We ran r²SCAN+U and HSE06 on Sr3CaMn2O8 [P4mm] and found that its longitudinal e_max is 0.25 C/m2, its maximum d33 over all directions is 1.5 pC/N, its maximum shear piezoelectric charge constant is 4.1 pC/N, its hydrostatic piezoelectric strain coefficient (magnitude) is 0.8 pC/N, its longitudinal g_max is 7.9 mV m/N and its maximum thickness-mode electromechanical coupling coefficient k_t² is 0.2 %. We ran r²SCAN+rVV10 and r²SCAN on Au2In2Se3S [C2, monoclinic] and found that its longitudinal e_max is 0.21 C/m2, its maximum d33 over all directions is 8.0 pC/N, its maximum shear piezoelectric charge constant is 15.2 pC/N, its hydrostatic piezoelectric strain coefficient (magnitude) is 1.1 pC/N, its longitudinal g_max is 81.9 mV m/N and its maximum thickness-mode electromechanical coupling coefficient k_t² is 0.9 %.